amorphous HfO2 with 6.7 OH per nm², reaction C4H7O2* + H* → nPrCOOH at a full inhibitor layer of butanoic acid (bound by nPrCOOH + OH* → C4H7O2* + H2O; 5.0 per nm²), 1.19 nm² cell by transition-state theory on HSE06-D3(BJ)//r2SCAN+rVV10 (remark: r2SCAN+rVV10 missed its lab check on layers' densities and losses; one patch of a glass that a learned potential made; the loss may only thin the layer) -> log10 of the site-normalised net rate (s⁻¹) at 150 °C, parallel reactions not considered -10.9, log10 of the site-normalised net rate (s⁻¹) at 250 °C, parallel reactions not considered -5.1, log10 of the site-normalised net rate (s⁻¹) at 350 °C, parallel reactions not considered -1.2, log10 of the site-normalised net rate (s⁻¹) at 450 °C, parallel reactions not considered 1.6